Simulation summary

Q: What does r2SCAN meta-GGA give for Heusler Pd2HfSn?
A: The centre wavenumber of the strongest Raman band is 91 cm⁻¹.